r2SCAN+rVV10 run on amorphous HfO2 with 6.7 OH per nm², gain peak (mostly the O-H stretch of hydrogen-bonded OH bonded to two Hf; the higher in wavenumber of 2 such) in the infrared difference spectrum (after less before, reacting groups only, field normal to the surface, 20 cm-1 line width) of the step O-HfCl3* + H2O → O-HfCl2(OH)* + HCl (earlier: HfCl4 binds at O-H and loses Cl as HCl), 1.2 nm² cell (remark: not checked against measurements; one small patch, and a learned potential made the glass; the product may have lower forms) finished: gain in integrated IR intensity per cell, taken as that of one line of matching height = 27 km/mol